At the DFT (PBE) level, tetragonal Al₄Ca [I4/mmm] shows a ρ of 2.31 g/cm^3, an energy above the convex hull of competing phases of 11 meV/atom, an energy of cohesion of 3.32 eV per atom and a density of states at the Fermi level of 0.31 per eV per atom. In the lab, Al4Ca (phase not stated) shows a density of 2.33 g/cm³ (X-ray density).

According to r2SCAN meta-GGA, monoclinic B₂H₁₂Sr₃ [C2/m] has a ρ of 2.60 g/cm^3, an energy above the convex hull of competing phases of 1 meV/atom and an energy of cohesion of 3.20 eV per atom.

At the r2SCAN+D4 level, monoclinic PtTe₄ [C2/m] shows a magnetic moment of 0.0 μ_B/atom.

According to r2SCAN meta-GGA, the (0001) surface of hexagonal LaN₂Th [P6₃/mmc] has a WF of 2.9 eV.